{"formula": "Gd2VO4(AsO4)", "sg": "I-4m2, #119", "xc": "DFT-r2SCAN", "V/N [Å^3/atom]": 13.7}
{"formula": "manganese selenide Mn3Se4", "sg": "P-1, #2", "xc": "DFT-r2SCAN", "V/N [Å^3/atom]": 21.2}
{"formula": "LiCrTiO4", "sg": "Pmc21", "case": "element: Li", "xc": "r2SCAN+U", "energy above hull after full Li removal [meV/atom]": 107}
{"formula": "Nb-Fe-Co-Al compound NbFe2Co4Al", "sg": "P4/mmm, #123", "xc": "DFT-r2SCAN", "ρ_calc [g/cm³]": 7.88, "E_coh [eV per atom]": 5.00, "D(EF) [per eV per atom]": 0.388}
{"formula": "BiCoF6", "sg": "P-1", "xc": "DFT-HSE06", "E_form [eV per atom]": -2.33}
{"formula": "lanthanum tantalum oxide LaTaO4", "sg": "I41/a, #88", "xc": "DFT-HSE06", "net magnetic moment μ [μB/atom]": 0.00}
{"formula": "RbGeH3", "sg": "Pnma, #62", "case": "gap: HSE06, wavelength: 589, thickness: 500", "xc": "an independent-particle absorption spectrum (r2SCAN+rVV10, shifted to HSE06's gap)", "calculated optical absorption edge minus bandgap [eV]": 0.13, "index of refraction at 589 nm": 1.99, "589 nm birefringence": 0.055}
{"formula": "lanthanum magnesium platinum germanide La4Mg2PtGe3", "sg": "Immm, #71", "xc": "DFT-PBE", "ρ_calc [g/cm³]": 6.48, "decomposition energy ΔEd (compound minus competing phases) [meV/atom]": 45, "E_coh [eV per atom]": 4.45, "D(EF) [per eV per atom]": 0.74}
{"formula": "zinc scandium sulfide ZnSc2S4", "sg": "Fd-3m, #227", "expt.": "optical gap = 2.1 eV (spinel, optical absorption)", "xc": "an optimally tuned hybrid with spin-orbit coupling", "calculated band gap [eV]": 1.94}
{"formula": "Mn6SiBC2", "sg": "Amm2, #38", "xc": "DFT-r2SCAN", "ρ_calc [g/cm³]": 6.37, "decomposition energy ΔEd (compound minus competing phases) [meV/atom]": 36, "E_coh [eV per atom]": 4.74, "D(EF) [per eV per atom]": 0.30}
{"formula": "Be3H4F2", "sg": "C2, #5", "xc": "DFT-HSE06", "V/N [Å^3/atom]": 9.1}
{"formula": "magnesium beryllium fluoride MgBeF4", "sg": "I41/a, #88", "xc": "r2SCAN0", "net magnetic moment μ [μB/atom]": 0.00}
{"formula": "iron tantalum vanadium oxide FeTaV2O8", "sg": "Immm, #71", "xc": "r2SCAN+U", "largest atomic magnetic moment [Bohr magnetons]": 3.99, "magnetisation μ0M [T]": 0.00, "magnetic energy difference ΔE = E_other − EFM (lowest-energy other order) [meV per magnetic atom]": -23}
{"formula": "Ti2InB2", "sg": "P-6m2", "xc": "DFT-PBE", "net magnetic moment μ [μB/atom]": 0.00}
{"formula": "beta-SnSe", "sg": "Cmcm, #63", "expt.": "formation enthalpy = -94.5 kJ/mol (β, 298 K)", "xc": "DFT-r2SCAN", "E_form [eV per atom]": -0.43}
{"formula": "La(SeO4)Br", "sg": "C2/m, #12", "xc": "DFT-r2SCAN", "V/N [Å^3/atom]": 18.7}